At the GGA-PBEsol level, Sr3Mg2Au4Ga2 (P-3m1) shows a DOS near E_F (about ±0.4 eV) of 0.523 states/eV per atom. According to r²SCAN, the (001) surface plane of BaPd4Ge4 (I4/m, No. 87) (4.8 Å film) has a DOS near E_F (about ±0.2 eV) of 0.160 states/eV per atom. According to GGA-PBEsol, nickel at the iron position (NiFe) (8-fold site) in Fe5Si3 (P63/mcm, No. 193) (1 in 20) has a DOS near E_F (about ±0.4 eV) of 0.893 states/eV per atom, a spin polarisation of the electronic states near the Fermi level of -33.64 %, a total spin magnetic moment of the cell of 27.09 Bohr magnetons and a largest local magnetic moment (spin contribution) of 1.690 Bohr magnetons. According to r²SCAN, Sc2Rh4ZnCd (P4/mmm, No. 123) has a volume per atom of 16 A^3/atom. According to GGA-PBEsol, the (010) surface plane of CaZnTeO5 (C2/c, No. 15) (9.2 Å film) has an E_vac − E_VBM of 6.4 eV. At the GGA-PBEsol level, the (001) surface plane of Hf2TiN2 (C2/m, No. 12) (11.3 Å film) shows a γ_surf of 2.5 J/m2. According to HSE, CsKUBr6 (F-43m, No. 216) has a largest local magnetic moment (spin contribution) of 1.947 Bohr magnetons. At the GGA-PBEsol level, the (10-10) surface of YRuCo2Ga4 (R-3m) (4.7 Å film) shows a mean nearest-neighbour distance of 2.466 angstrom, a z_max − z_min of the slab's atomic positions of 4.321 angstrom and a smallest interatomic separation of 2.365 angstrom.